Calculated properties

## orthorhombic dialuminium titanium pentaoxide (space group Pbam)
HSE06 results
magnetic moment: 0.00 μB per atom